First-principles data

| crystal | case | theory | remark | result |
|---|---|---|---|---|
| RuH2(PF3)4–purge–Si2H6–purge sequence for thermal atomic layer deposition of RuSi on RuSi(110) (CsCl prototype, Ru/Si surface termination) | doses: 10 Pa for 2 s then 100 Pa for 10 s, with 5 s purges | a mean-field microkinetic model on optB88-vdW//rev-vdW-DF2 (worse than guessing on published processes) | this model missed its lab check; growth from the precursor alone may be false; self-limited growth, off the film's composition; the precursor alone deposits more if its residues can form a compound; growth that counts as self-limited may still rise with the dose | net areal density of Ru atoms added per cycle at 400 °C 4.1 atoms/nm²; net areal density of Si atoms added per cycle at 400 °C 6.1 atoms/nm² |
| thermal ALD of Ru on Ru(0001) from Ru(C6H6)(tmm), then chd | doses: 10 Pa for 2 s then 100 Pa for 10 s, with 5 s purges, chd: 1,3-cyclohexadiene, tmm: trimethylenemethane | a mean-field microkinetic model on r2SCAN+rVV10//rev-vdW-DF2 (worse than guessing on published processes) | this model missed its lab check; the model has no sink for the precursor's carbon, so any that stays limits growth; no growth of Ru, with solid C favoured; that may be false, as this functional puts deposition too far uphill | net areal density of Ru atoms added per cycle at 400 °C 0.11 atoms/nm² |